Simulation summary

1. Cs2Rb2OAt2 (space group #139): PBEsol lowest optical phonon frequency at Γ (imaginary shown as negative) 27.32 1/cm
2. Rh4Co (space group R-3m): r2SCAN (remark: doubtful) V/N 13.3 Å³/atom
3. Zr6AlGaP (zirconium aluminum gallium phosphide) (space group #174): AM05 DOS within ~0.4 eV of E_F 0.985 states/eV per atom
4. CaTe3O8 (space group #15): r2SCAN+D3(BJ)-ATM theoretical widest gap in the density of states around E_F 2.906 eV, theoretical E_gap (HOMO-LUMO) 2.906 eV
5. ZrCo2Al intermetallic (space group #221): MACE-MPA-0 (machine-learned potential) B_0 157 GPa
6. NbTa3C2 (niobium tantalum carbide) (space group #12): PET-OMAD-S (machine-learned potential) V/N 13.6 Å³/atom
7. NiCu2 intermetallic (space group #164), (0001)-oriented surface, d_slab = 6.1 Å: MS-B86bl DOS within ~0.2 eV of E_F 0.651 states/eV per atom
8. MnIrCl6 (manganese iridium chloride) (space group #5), atomically thin sheet, thickness 1 layer: HLE17 CBM depth below vacuum 8.47 eV
9. MgSc2Pd3 intermetallic (space group #123), (101)-oriented surface, d_slab = 9.3 Å: r2SCAN mean nearest-neighbor separation 2.704 Å, distance between the top and bottom atomic planes of the slab 7.973 Å, smallest interatomic separation 2.584 Å
10. Ti2Ru3Sb2 (titanium ruthenium antimonide) (space group #160), Bi_Sb defect (11-fold site), on 1 of 14 sublattice sites: PBEsol substitutional energy 1.06 eV
11. Zr6PdIn intermetallic (space group #200), Va_Pd^{×} defect, pure-element reservoirs, 32-atom supercell: MACE-MPA-0 (machine-learned potential) ΔE_f 3.47 eV
12. orthorhombic MnCoSi: PBEsol theoretical energy band gap 0.00 eV